Within transition-state theory on optB88-vdW//r2SCAN+rVV10, the reaction C4H12NSi* + NH3 → C4H14N2Si + H* at a full inhibitor layer of bis(dimethylamino)dimethylsilane (bound by SiMe2(NMe2)2 + H* → SiC4H12N* + C2H7N; 0.7 per nm²) on methylated amorphous SiO2 with 2.8 Si-CH3/nm² and 1.4 OH/nm² (model of SiOCH) (10 Pa gas pressure, 1.45 nm² cell) (remark: r2SCAN+rVV10 missed its lab check on layers' densities and losses; one patch of a glass that a learned potential made; the slab may have a lower form) is found to have an activation energy of the reaction from the adsorbed state, from the local Arrhenius slope at 250 °C of 1.48 eV, a log10 k_fwd (k_fwd in s⁻¹, adsorbed reactant) at 250 °C of -4.7, a log10(k_rev/s⁻¹) at 250 °C of 3.4, an Arrhenius activation energy for desorption of the gaseous product at 250 °C of 0.99 eV, a log10(k_des/s⁻¹) of the gaseous product at 250 °C of 9.0 and a log10 of the reactive uptake coefficient at 250 °C of -15.8.